diamond cubic Si [Fd-3m], B on Si's site next to interstitial C, charge +1, C3v symmetry, local vibrational mode: the 2nd highest of 2
functional: HSE06 at r²SCAN's lattice
remark: the structure may be metastable in r2SCAN
harmonic frequency calculated in the 64-atom host supercell with one k-point: 621 cm⁻¹

gas-phase protolysis Si(CH3)3(N(CH3)2) + HCOOH → Si(CH3)3(OCHO) + HN(CH3)2
functional: transition-state theory with Eckart tunneling on ωB97M-V//ωB97X-D3(BJ)
remark: this method missed its lab check on rates; overstated, as the saddle lies below the reactants
log10 per-collision reaction probability (HPL, 100 °C): -8.1
log10 per-collision reaction probability (HPL, 200 °C): -7.8
log10 per-collision reaction probability (HPL, 300 °C): -7.6
log10 per-collision reaction probability (HPL, 400 °C): -7.4

polar o-phase of Hf0.5Zr0.5O2 (space group Pca2_1) doped with Mo at 12.5% of cation sites and charge-balanced by vacancies on 6.25% of cation sites, 0 GPa, one Zr14Hf12Mo4O64 quasirandom supercell, spatially uniform +P to −P switching, cross-plane oxygen motion through Pbcm
functional: PBEsol
remark: the same calculation in r2SCAN+rVV10 missed its lab check; real films switch at far lower fields
E_c (intrinsic, max. path slope, forward): 23.6 MV/cm
intrinsic switching field from the maximum slope of the energy path, backward: 26.6 MV/cm

gas-phase electron-impact dissociative ionization e + Sc(OH)2 → Sc(OH)⁺ + OH + 2e
functional: CCSD(T)//ωB97X-D3(BJ)
remark: not checked against measurements
0 K thermochemical threshold energy: 11.70 eV

Ni on the Si site at the Si-terminated NiSi2(111)/Si-terminated 3C-SiC(111) coincidence interface, single antisite per 1.13 nm², domain-matched 9:13 in surface cells, rotated 13.9°, residual strain of 2.9% and 2.9% in the SiC
functional: r2SCAN
remark: not checked against measurements; an idealized interface, with no sites tried inside the SiC
minimum segregation energy over all sites, relative to a substitutional site in bulk NiSi2 (negative if bound): 0.48 eV

amorphous silicon nitride with excess silicon and 13 at.% incorporated H (SiN:H, simulated as Si52N56H16), reaction Si-N + HF → Si-F + H-N of one molecule with one Si-N bond, at one 1.71 Å bond picked as typical, with the attacked Si bonded to 1 H and 3 N, and the leaving N to 3 Si at angles of 115° and 118° to the bond, before the molecule comes
functional: r²SCAN+rVV10
remark: the glass is a bond-switching model
Bader charge on the attacked Si atom: 3.00 e
q_Bader(leaving N): -2.34 e

non-crystalline InGaZnO4, Zn atom (bonded to 5 O; 3.51 Å from the defect) at interstitial H (charge -1; as H on metal; nearest metals Ga at 1.6 Å, Zn at 1.8 Å, Zn at 2.9 Å, Ga at 3.1 Å and Zn at 3.5 Å)
functional: r2SCAN
remark: such values missed their lab check; a learned potential made the glass; usually not the lowest form at this charge; includes a lasting rearrangement of the glass
⁶⁷Zn quadrupolar coupling constant C_Q: -9.3 MHz
asymmetry parameter η of the electric field gradient tensor: 0.79

B2H6 adsorbed on the hydroxylated anatase TiO2 (001) surface (4.7 terminal OH nm⁻²), molecular adsorbate, areal density 0.78 nm⁻²
functional: ωB97M-V//r²SCAN+rVV10
remark: not checked against measurements; the real surface's reconstruction is left out
ΔE_ads (negative means binding): -0.34 eV